We ran DFT (r2SCAN) on Mg3Ga2O6 [No. 160] (under biaxial strain of -0.8% in the (0001) plane) and found that its frequency of the lowest Γ-point optical mode (negative values denote imaginary frequencies) is 64.79 cm^-1, its ε_∞ (isotropic average) is 3.304, its directionally averaged long-wavelength refractive index is 1.818 and its n_e − n_o is -0.051.
We ran DFT (PBEsol) on LaLuNb2O8 [Cm] (+2% biaxial strain in the (001) plane, other dimensions held) and found that its frequency of the lowest Γ-point optical mode (negative values denote imaginary frequencies) is -85.26 cm^-1, its ε_∞ (isotropic average) is 5.307 and its directionally averaged long-wavelength refractive index is 2.304.
When NaTlSe2S [Cm] is calculated with SG4 (remark: doubtful), the ε_∞ (isotropic average) is 11.45 and the directionally averaged long-wavelength refractive index is 3.384.
When Ba3Sr [No. 225] is calculated with DFT (PBEsol), the λ_ep is 0.287 and the conduction-electron mean free path at 300 K is 7.265 nm.
We ran optPBE-vdW on TiWNiAl [F-43m] and found that its calculated band-gap energy is 0.00 eV.
When Sr4CoAu [No. 123] is calculated with rev-vdW-DF2, the mean atomic volume is 33.6 Å3/atom.
We ran DFT (r2SCAN) on Li3AgI4 [I-42m] and found that its formation enthalpy is -1.24 eV/atom.
When HfTaAl4 [No. 216] (at the lattice parameters of HfZrAl4) is calculated with hybrid DFT (HSE06), the calculated band-gap energy is 0.00 eV.
We ran DFT (PBEsol) on Zn4SiGeO8 [F-43m] and found that its static relative permittivity is 12.6.
We ran DFT (LDA) on Zr2AgGa [No. 123] and found that its electronic density of states near the Fermi level (within about 0.2 eV) is 0.811 states/eV per atom and its average electron speed at the Fermi level is 4.117 10⁵ m/s.
We ran DFT (r2SCAN) on cubic perovskite SrNbO3 [No. 221] and found that its lattice parameter along the a axis is 4.037 Å, its ρ is 5.767 g/cc, its mean nearest-neighbor separation is 2.186 Å and its average distance from Sr to its 12 nearest neighbors is 2.855 Å. When it is measured, a = 4.023 Å (cubic perovskite).
When Y4As3N [Pm-3m] is calculated with vdW-DF2, the K_0 is 77 GPa.
We ran MACE-MPA-0 (machine-learned potential) on LiAuH2 [No. 166] (uniaxial strain ∥ [11-20]: -3%, transverse dimensions constant) and found that its frequency of the lowest Γ-point optical mode (negative values denote imaginary frequencies) is 224.1 cm^-1.
When Ba5Ta4O15 [P-3m1] (+1% biaxial strain in the (0001) plane) is calculated with HSEsol, the calculated smallest direct gap is 4.399 eV.
When ZnCdN12 [No. 1] is calculated with DFT (PBEsol), the v_t (polycrystal) is 1.443 km s⁻¹ and the Debye temperature Θ_D from the average sound velocity is 194.3 K.
We ran PET-OMat-S (machine-learned potential) on MgAlPSe [No. 160] and found that its elastic modulus C44 is 22.72 GPa, its VRH Poisson's ratio is 0.292, its longitudinal acoustic velocity (polycrystalline average) is 5.911 km s⁻¹, its v_t (polycrystal) is 3.202 km s⁻¹ and its Debye temperature Θ_D from the average sound velocity is 370.8 K.